{"compound": "single-layer NbOI2 with the NbOI2 structure", "system": "at +4% strain along the metal-oxygen chain axis with the other axis held, in a form with the cell's two metals shifted opposite ways, on the polar form's lattice", "method": "r²SCAN", "remark": "not checked against measurements", "E_tot − E_tot(polar) [meV per 8-atom cell]": 21.21}
{"compound": "an NbOI2-type monolayer of TaOBrI (Br and I on alternate bridges, with the metals paired across Br)", "system": "in a form with the metals paired across the other halogen, from a polar start, on its own relaxed lattice", "method": "r2SCAN+rVV10", "remark": "not checked against measurements; it has no polar well", "E_tot − E_tot(polar) [meV per 8-atom cell]": 16.02}
{"compound": "an NbOI2-type monolayer of NbOF2", "system": "in a form with the cell's two metals shifted opposite ways, on the polar form's lattice", "method": "DFT-LDA", "remark": "not checked against measurements; rough, as the gap is nearly or fully closed; it has no polar well", "E_tot − E_tot(polar) [meV per 8-atom cell]": -0.13}